Relaxed structures from a DFT study of these cases:
- (cyclopentadienyl)tris(dimethylamido)hafnium adsorbed on a full inhibitor layer of butyltrihydroxysilane (bound by Si(nBu)(OH)3 → SiC4H11O3* + ½ H2; 5.1 per nm²) on bare Ru(0001)
- the reaction [C4H11O3Si]H* + HfCp(NMe2)3 → [C4H11O3Si]Hf(C5H5)(NMe2)2* + HNMe2 (HfCp(NMe2)3 = (cyclopentadienyl)tris(dimethylamido)hafnium) at a full inhibitor layer of butyltrihydroxysilane (bound by Si(nBu)(OH)3 → SiC4H11O3* + ½ H2; 5.1 per nm²) on bare Ru(0001)
- the reaction HfCp(NMe2)3 → Hf(C5H5)(NMe2)2* + NMe2* (HfCp(NMe2)3 = (cyclopentadienyl)tris(dimethylamido)hafnium) at a full inhibitor layer of butyltrihydroxysilane (bound by Si(nBu)(OH)3 → SiC4H11O3* + ½ H2; 5.1 per nm²) on bare Ru(0001)
- the reaction HfCp(NMe2)3 → C11H22HfN3* + H* (by C-H scission; HfCp(NMe2)3 = (cyclopentadienyl)tris(dimethylamido)hafnium) at a full inhibitor layer of butyltrihydroxysilane (bound by Si(nBu)(OH)3 → SiC4H11O3* + ½ H2; 5.1 per nm²) on bare Ru(0001)
- (cyclopentadienyl)tris(dimethylamido)hafnium adsorbed on a full inhibitor layer of butyltrihydroxysilane (bound by Si(nBu)(OH)3 → SiC4H11O3* + ½ H2; 5.1 per nm²), less one molecule per cell, on bare Ru(0001)
- the reaction [C4H10O3Si]H* + HfCp(NMe2)3 → [C4H10O3Si]Hf(C5H5)(NMe2)2* + HNMe2 (HfCp(NMe2)3 = (cyclopentadienyl)tris(dimethylamido)hafnium) at a full inhibitor layer of butyltrihydroxysilane (bound by Si(nBu)(OH)3 → SiC4H11O3* + ½ H2; 5.1 per nm²), less one molecule per cell, on bare Ru(0001)
- the reaction HfCp(NMe2)3 → C11H22HfN3* + H* (by C-H scission; HfCp(NMe2)3 = (cyclopentadienyl)tris(dimethylamido)hafnium) at a full inhibitor layer of butyltrihydroxysilane (bound by Si(nBu)(OH)3 → SiC4H11O3* + ½ H2; 5.1 per nm²), less one molecule per cell, on bare Ru(0001)
- the reaction HfCp(NMe2)3 → Hf(C5H5)(NMe2)2* + NMe2* (HfCp(NMe2)3 = (cyclopentadienyl)tris(dimethylamido)hafnium) at a full inhibitor layer of butyltrihydroxysilane (bound by Si(nBu)(OH)3 → SiC4H11O3* + ½ H2; 5.1 per nm²), less one molecule per cell, on bare Ru(0001)

They can include metastable forms and reference structures, such as a clean host or a free molecule. Learned potentials proposed many of the starting structures, and made any amorphous part.

A slab (C37H93HfN2O21Ru100Si7), relaxed in r2SCAN+rVV10 with the first 50 atoms held:
261
Lattice="13.485 0 0 -6.7425 11.6784 0 0 0 35" pbc="T T F"
Ru 0 1.557 6
Ru 2.697 1.557 6
Ru 5.394 1.557 6
Ru 8.091 1.557 6
Ru 10.788 1.557 6
Ru -1.349 3.893 6
Ru 1.348 3.893 6
Ru 4.045 3.893 6
Ru 6.742 3.893 6
Ru 9.439 3.893 6
Ru -2.697 6.229 6
Ru 0 6.229 6
Ru 2.697 6.229 6
Ru 5.394 6.229 6
Ru 8.091 6.229 6
Ru -4.046 8.564 6
Ru -1.349 8.564 6
Ru 1.348 8.564 6
Ru 4.045 8.564 6
Ru 6.742 8.564 6
Ru -5.394 10.9 6
Ru -2.697 10.9 6
Ru 0 10.9 6
Ru 2.697 10.9 6
Ru 5.394 10.9 6
Ru 1.348 0.779 8.126
Ru 4.045 0.779 8.126
Ru 6.742 0.779 8.126
Ru 9.439 0.779 8.126
Ru 12.136 0.779 8.126
Ru 0 3.114 8.126
Ru 2.697 3.114 8.126
Ru 5.394 3.114 8.126
Ru 8.091 3.114 8.126
Ru 10.788 3.114 8.126
Ru -1.349 5.45 8.126
Ru 1.348 5.45 8.126
Ru 4.045 5.45 8.126
Ru 6.742 5.45 8.126
Ru 9.439 5.45 8.126
Ru -2.697 7.786 8.126
Ru 0 7.786 8.126
Ru 2.697 7.786 8.126
Ru 5.394 7.786 8.126
Ru 8.091 7.786 8.126
Ru -4.046 10.121 8.126
Ru -1.349 10.121 8.126
Ru 1.348 10.121 8.126
Ru 4.045 10.121 8.126
Ru 6.742 10.121 8.126
Ru 2.701 1.556 10.245
Ru 8.083 1.561 10.248
Ru 10.792 1.563 10.249
Ru 4.04 3.888 10.242
Ru 5.397 6.223 10.235
Ru 4.043 8.572 10.246
Ru 0 10.903 10.244
Ru 2.701 10.898 10.249
Ru 0.004 1.558 10.265
Ru 5.394 1.557 10.254
Ru -1.344 3.893 10.269
Ru 1.346 3.878 10.259
Ru 6.745 3.898 10.252
Ru 9.44 3.895 10.267
Ru -2.699 6.222 10.262
Ru 0.002 6.218 10.273
Ru 2.692 6.224 10.252
Ru 8.08 6.234 10.273
Ru -4.05 8.57 10.271
Ru -1.339 8.565 10.269
Ru 1.346 8.558 10.259
Ru 6.754 8.575 10.257
Ru -5.385 10.906 10.275
Ru -2.694 10.896 10.256
Ru 5.397 10.903 10.256
Ru 4.041 5.416 12.247
Ru 1.369 0.797 12.303
Ru 4.076 0.809 12.281
Ru 6.708 0.803 12.264
Ru 9.424 0.787 12.273
Ru 12.155 0.786 12.264
Ru 0.001 3.097 12.341
Ru 2.748 3.091 12.277
Ru 5.378 3.083 12.284
Ru 8.063 3.096 12.315
Ru 10.79 3.096 12.311
Ru 1.402 5.397 12.315
Ru 6.677 5.413 12.313
Ru -1.368 5.456 12.303
Ru 9.401 5.467 12.311
Ru -2.689 7.783 12.28
Ru 0.032 7.759 12.319
Ru 2.714 7.768 12.277
Ru 5.394 7.764 12.251
Ru 8.068 7.809 12.323
Ru -4.021 10.143 12.326
Ru 1.35 10.122 12.274
Ru 4.047 10.137 12.293
Ru -1.32 10.15 12.315
Ru 6.74 10.16 12.314
H 1.952 0.574 14.313
O 2.898 7.66 14.342
O 6.365 5.107 14.391
O -1.49 5.543 14.425
O 5.332 7.701 14.362
O -2.622 7.764 14.425
O -1.187 10.125 14.415
O 1.36 10.177 14.427
O 4.044 10.246 14.4
O 9.38 0.787 14.455
O 10.743 3.044 14.456
O 8.198 3.21 14.539
O 9.067 5.616 14.505
O 7.982 7.966 14.512
O 6.517 10.104 14.519
H 9.198 3.113 14.631
O -0.156 3.326 14.586
H 8.851 6.585 14.627
H -2.221 6.862 14.648
H 4.318 7.772 14.557
H -4.559 9.216 14.63
O -3.863 9.951 14.557
H 5.541 10.382 14.588
H 10.068 1.455 14.692
H 0.574 3.965 14.741
H -0.386 6.617 14.691
O 0.269 7.384 14.677
H 0.373 10.212 14.663
H 1.933 2.298 14.765
O 1.735 5.256 14.756
H 4.138 0.847 14.925
Si -1.612 4.04 15.043
H 2.542 4.75 15.036
Si -2.402 9.294 15.042
Si 2.726 10.896 15.022
Si 7.754 4.721 15.076
Si 6.569 8.524 15.057
C 2.047 1.289 15.172
Si 1.772 6.893 15.168
H 4.72 4.36 15.329
H 6.287 2.119 15.463
H -0.036 1.022 15.576
C 3.45 1.108 15.75
O 3.958 3.953 15.794
C 0.914 0.946 16.116
H 3.465 0.235 16.414
H 7.437 0.245 16.444
O 5.965 2.269 16.362
H -5.709 11.575 16.384
Si 4.351 2.524 16.569
C -1.747 4.242 16.887
C 7.829 4.929 16.932
C 6.312 8.457 16.897
C -2.194 9.145 16.874
C 2.624 10.993 16.858
C 2.194 7.082 16.972
H 2.907 7.916 16.993
H -1.18 8.734 16.962
H 0.742 2.858 17.106
H -2.376 5.125 17.063
H 5.82 5.715 17.119
H 8.447 5.824 17.087
H -3.345 7.324 17.114
H 5.257 8.198 17.055
H 10.042 0.117 17.186
C 1.174 11.342 17.238
H -0.753 4.522 17.263
H 2.781 6.197 17.258
H 6.881 7.6 17.267
H -2.134 10.144 17.322
H 0.592 10.416 17.324
C 0.901 1.806 17.36
H 11.674 2.13 17.394
H 8.41 4.101 17.358
H 2.971 10.085 17.355
H 6.119 10.561 17.376
H 10.128 2.936 17.491
H 7.736 9.927 17.532
C 11.196 3.067 17.702
C 6.515 5.093 17.695
H 0.452 8.149 17.675
C -3.15 8.253 17.665
C 6.686 9.688 17.721
H 6.03 4.126 17.8
H -4.123 8.744 17.778
H 1.844 1.73 17.898
C 1.109 7.344 18.014
H 0.112 1.506 18.056
H 0.466 6.462 18.128
O 4.112 2.634 18.172
H 8.353 1.409 18.374
C 7.802 0.471 18.517
H 6.756 0.761 18.64
H -4.622 11.178 18.735
H -1.668 7.325 18.896
H 7.359 6.561 19.022
H 4.9 6.894 19.042
C -2.581 7.912 19.039
H 4.353 9.038 19.047
C 6.689 5.699 19.082
H -2.941 11.526 19.115
C 11.415 3.279 19.195
H 2.196 8.715 19.239
C 6.466 9.508 19.223
H 1.489 3.371 19.255
H -0.991 3.32 19.374
H 1.629 5.125 19.398
C 1.713 7.741 19.357
H 4.701 10.722 19.425
H -2.461 4.265 19.474
H 9.605 6.233 19.469
H 6.817 8.517 19.526
H -2.267 8.843 19.528
H 2.52 7.043 19.603
C 5.012 9.693 19.621
H 2.608 11.085 19.591
C -3.942 11.439 19.559
H 7.198 4.983 19.739
H 4.653 5.298 19.73
C 5.358 6.132 19.674
C 1.58 11.415 19.742
H 11.134 1.213 19.779
H 7.075 10.229 19.772
C -3.538 7.156 19.944
H 0.978 10.525 19.944
H 9.701 2.216 19.99
H 6.944 2.61 19.951
C 1.583 4.193 19.97
C 10.79 2.208 20.072
Hf 3.824 2.448 20.147
N 2.416 0.992 20.206
H -4.423 7.757 20.171
H 0.319 0.729 20.253
H -0.075 8.533 20.297
H -3.917 10.585 20.258
H 5.901 0.179 20.482
C 0.714 7.806 20.502
H 8.306 0.358 20.637
H 0.658 4.207 20.565
C 6.249 2.374 20.743
H 5.461 6.553 20.678
H 0.23 6.838 20.662
H 4.839 9.484 20.679
N 2.746 4.016 20.828
C 1.174 0.902 20.926
H -3.064 6.888 20.891
C 5.69 1.094 21.011
H 11.044 2.349 21.125
H 2.807 6.042 21.413
H 1.199 8.096 21.436
H 0.985 1.827 21.473
H 1.181 0.073 21.653
C 5.702 3.282 21.672
H 5.908 4.34 21.718
C 2.79 5.034 21.849
C 4.82 1.217 22.117
H 4.231 0.422 22.549
C 4.817 2.566 22.517
H 3.678 4.932 22.468
H 1.905 4.981 22.501
H 4.229 2.979 23.322
